[r2SCAN+rVV10] layered hexagonal (held flat) ZnS with Mg on 41.7% of the cation sites, stress-free, one quasi-random Zn28Mg20S48 cell (remark: not checked against measurements): energy relative to the wurtzite phase = 228.7 meV per formula unit
[PBEsol] rock salt Al0.75Sc0.25N with C on 4.17% of the anion sites and O on 4.17% of the anion sites, stress-free, one quasi-random Al36Sc12C2N44O2 cell (remark: the same calculation in r2SCAN+rVV10 missed its lab check): energy relative to the wurtzite phase = 91.2 meV per formula unit
[r2SCAN+rVV10] B3-type AlN with cation-site occupancies of 4.17% Sr and 4.17% Ti, fully relaxed, single Al₄₄Sr₂Ti₂N₄₈ SQS (remark: not checked against measurements): energy relative to the wurtzite phase = 71.1 meV per formula unit